* gaseous In(O2CH)3, name: tris(formato)indium: binary-encounter-Bethe (BEB) theory on Hartree-Fock orbitals with an ωB97M-V threshold (remark: not checked against measurements) rate coefficient for ionization by electron impact (Maxwell–Boltzmann distribution, k_BT_e = 2 eV) 1.7e-16 m³/s, rate coefficient for ionization by electron impact (Maxwell–Boltzmann distribution, k_BT_e = 3 eV) 1.7e-15 m³/s, rate coefficient for ionization by electron impact (Maxwell–Boltzmann distribution, k_BT_e = 5 eV) 1.4e-14 m³/s, rate coefficient for ionization by electron impact (Maxwell–Boltzmann distribution, k_BT_e = 10 eV) 8.5e-14 m³/s